Compound	Case	Method	Remark	Stable charge across the gap of Si0.25Ge0.75 [e]
missing O atom near the interface of SiO₂ on a relaxed Si₀.₂₅Ge₀.₇₅(001) substrate	1.6 Å from interface 2 in a-SiO₂, coordinated by 2 Si	r2SCAN meta-GGA	one site in one model; shallow levels aren't counted	0.00